Computed values

formula & system & theory & remark & energy relative to AbbA BccB stacking [meV per unit cell] & interlayer spacing between the facing atomic planes [Å] & electrostatic potential step (vacuum above minus below) [mV] & interlayer shear mode of rigid layers [cm-1] & interlayer breathing mode of rigid layers [cm-1] & electron transfer from the lower layer to the upper [×10¹² cm⁻²] \\
\hline
bilayer of GaSe-type Ga2SSe (S-Ga-Ga-Se from the bottom) on GaSe in AbbA CaaC stacking & site letters run upward, cations lowercase and anions uppercase, layers constrained to equal in-plane lattice constants & r2SCAN+rVV10 & not checked against measurements & 1.57 & 3.242 & 214.5 & 13.8 & 25.9 & -0.11 \\